Computed values

Crystal & System & Theory & Remark & Segregation energy from a substitutional site in bulk W (negative if bound) [eV] \\
\hline
Ti segregated at the Σ9 (221)[1-10] symmetric tilt grain boundary in bcc W & solute on the W site 0.3 Å away from the interface plane, boundary area of 0.90 nm² per solute atom & DFT-r2SCAN & this method missed its lab check & 0.02 \\